Compound; Space group; Functional; DFT-RPBE adsorption energy E_ad of molecularly adsorbed O2 [eV]
CoPt2Sn3 (10-10) surface; P63/mmc; RPBE; -0.81
Ni3Pd2Ag (001) surface; P-1; RPBE; -0.44
CoPdPt2 (0001) surface; R-3m; RPBE; -0.18
Cu3P (100) surface; I-43d; RPBE; -0.89
Co5Pt2 (112) surface; C2/m; RPBE; -1.17
Pt5SnBi (001) surface; I4/mmm; RPBE; -0.08